DFT results

Calculations on an As dangling bond (backed by two Ga and one In) with added OH near the interface of Al2O3 on In0.5Ga0.5As(110) (0.6 Å into the In0.5Ga0.5As from interface 1, the upper (110) face of In0.5Ga0.5As against Al2O3) with hybrid DFT (HSE06) (remark: one site in one model; shallow levels aren't counted; a lower structure may be missing; the passivant doesn't stay bonded at the defect; the defect moves or rebonds away from this site; its depth differs with its charge) yield a lowest-energy charge state with the Fermi level at the In0.5Ga0.5As valence band edge of -1 e and a stable charge q at the In0.5Ga0.5As conduction-band edge Fermi level position of -2 e. Calculations on Ga on As's site near the interface of pseudomorphic In0.5Ga0.5As on InP(001) (1.0 Å into the In0.5Ga0.5As from interface 1, at a site bonded to 1 Ga + 3 In) with HISS (remark: one site in one model; shallow levels aren't counted) yield a lowest-energy charge state with the Fermi level at the In0.5Ga0.5As valence band edge of 0.00 e and a stable charge q at the In0.5Ga0.5As conduction-band edge Fermi level position of -1 e.